Simulation summary

With r2SCAN+rVV10, we obtain for PdUCl6 (C2/m, no. 12) a calculated bandgap energy of 0.84 eV.